SevenNet-l3i5 (machine-learned potential) gives VCrPt6 (P4/mmm) an energy of mixing from VPt3 and CrPt3 in the Pm-3m structure of -6.678 meV/atom.